{"compound": "wurtzite gallium(III) nitride", "system": "calcium–iron complex (Ca_Ga–Fe_Ga), charge +1, spin 5/2, about Cs symmetry, nucleus: Ga with 4 N at 1.92 to 1.97 Å, 6.24 Å from the atom with the most spin, mean of 2 alike", "method": "r²SCAN on HSE06 geometries", "remark": "the ground state is unsure; the isotropic part lacks core polarization; in a test radical the isotropic part was over 25% off the all-electron value", "isotropic hyperfine parameter a(⁶⁹Ga) [MHz]": -17.9, "Ga-69 dipolar hyperfine constant A_dip (A∥ = A_iso + 2A_dip) [MHz]": 0.51}